First-principles data

With rev-vdW-DF2, we obtain for the Mo(NH2)(HI)I2 adsorbate on the mixed molybdenum/nitrogen termination of beta-Mo2N(001) (remark: close to its periodic image, so may depend on the cell's size; some starts fell apart, so it may be short-lived) a nearest-neighbour Mo_ads–N_surf distance of 2.17 Å, a d_min(Mo_ads-Mo_surf) of 2.27 Å, a nearest-neighbour I_ads–Mo_surf distance of 2.87 Å, a nearest-neighbour N_ads–Mo_surf distance of 2.14 Å, a maximum Mo-I bond length within the adsorbate of 3.10 Å and a d(I–H) in the adsorbate of 1.77 Å.

Calculations on the gas-phase dissociation Hdmae⁺ → CH2NMe2⁺ + CH2OH (parent molecule: 2-dimethylaminoethanol) with ωB97M-V//ωB97X-D3(BJ) (remark: not checked against measurements) yield an energy change on dissociation at 0 K of 1.26 eV.

With DD-r2SCAN, we obtain for B on Si's site next to a vacancy of O in α-quartz SiO2 [P3221] (in its lowest form at each charge) (remark: its two charges lie on unlike sites or axes; not checked against measurements) a (+/0) level relative to the valence band maximum of 6.41 eV, a pressure coefficient of the (+1/0) transition level relative to the valence band maximum of 6 meV/GPa and a pressure coefficient of EC − ε(+1/0) of 123 meV/GPa.

Calculations on SiCl2N(C(CH3)(NCH(CH3)2))(CH(CH3)2) adsorbed at the CoSi2(110) facet with mixed cobalt and silicon termination with r2SCAN+rVV10//rev-vdW-DF2 (remark: the same calculation in rev-vdW-DF2 missed its lab check) yield a formation energy against CH4(g), NH3(g), SiH4(g), HCl(g) and H2(g) of 3.55 eV.

With PBE0-D3(BJ)//ωB97X-D3(BJ), we obtain for electron-impact ion-pair formation from gas-phase InCl3(NH3) giving InCl2(NH3)⁺ and Cl⁻ (remark: not checked against measurements) a 0 K thermochemical limit for the reaction of 7.41 eV.

With B2GP-PLYP-D3(BJ)//ωB97X-D3(BJ), we obtain for the gas-phase dissociative electron attachment e⁻ + SiCl2 → SiCl + Cl⁻ (remark: not checked against measurements) a 0 K thermochemical limit for the reaction of 0.87 eV.

Calculations on cyclo[C(CHCH2)CHCHCHCHCH]* → cyclo[C(CHCH)CHCHCHCHCH]* + H* on Mo(110) with harmonic transition-state theory on r2SCAN+rVV10//rev-vdW-DF2 (remark: the same calculation in rev-vdW-DF2 missed its lab check on barriers) yield a 200 °C forward rate constant, log10(k/s⁻¹) of 7.3, a 300 °C forward rate constant, log10(k/s⁻¹) of 8.4, a 400 °C forward rate constant, log10(k/s⁻¹) of 9.1, a log10 of the reverse rate constant in s⁻¹ at 300 °C, per site at unit coverages of 4.2 and a log₁₀ of the surface reaction probability per collision from the gas phase at 300 °C of 0.0.

With harmonic transition-state theory on rev-vdW-DF2, we obtain for CH2OH(ads) → CH2(ads) + OH(ads) on Ni(111) (remark: this method missed its lab check on barriers) a 200 °C forward rate constant, log10(k/s⁻¹) of 7.1, a 300 °C forward rate constant, log10(k/s⁻¹) of 8.2, a 400 °C forward rate constant, log10(k/s⁻¹) of 8.9 and a log10 of the reverse rate constant in s⁻¹ at 300 °C, per site at unit coverages of 1.2.

With ωB97M-V//r2SCAN+rVV10, we obtain for the reaction Zr(dmae)2* + 2 F* → Zr vacancy + ZrF2(dmae)2(g) (dmae = 2-dimethylaminoethoxide) at a top Zr atom (originally bonded to 6 F) on (100)-oriented β-ZrF4 surface (surface area of 1.54 nm² per cell) (remark: not checked against measurements; a state may be metastable) an energy cost of releasing the etch product from the surface into the gas phase of 4.21 eV.

With HSE06 on r2SCAN+rVV10 geometries, we obtain for La-substituted wurtzite AlN (16.7% cation-site substitution) ((0001) film, in-plane biaxial strain +2%, a single quasi-random Al40La8N48 configuration, best (lowest) unconstrained path found for reversing P in 48 f.u.) a calculated VBM–CBM gap (at the transition state) of 3.40 eV.

Calculations on vacancy-assisted Au migration in titanium carbide TiC [Fm-3m] (at a C lattice site with a paired C vacancy, rich limits bounded by the pure elements or by spontaneously forming vacancies, no competing compounds included) with r²SCAN (remark: this method missed its lab check; diffusion in real samples may be far faster) yield an activation energy of diffusion with equilibrium vacancies, Ti-rich of 3.09 eV and an activation energy of diffusion with equilibrium vacancies, C-rich of 3.88 eV.

Calculations on Si–O bond cleavage by H3PO4 in the low-k organosilicate cluster model Si(OSiH3)2(CH3)-OSiH3 in aqueous solution (microsolvated by 3 extra waters, 1 mol/L etchant, direct reaction without forming an adduct, not the most favorable path found) with PBE0-D3(BJ)/SMD//B3LYP-D4 (remark: this method missed its lab check) yield an overall free-energy barrier ΔG‡ (25 °C, largest climb from the reactants or any earlier minimum) of 95.7 kJ mol⁻¹.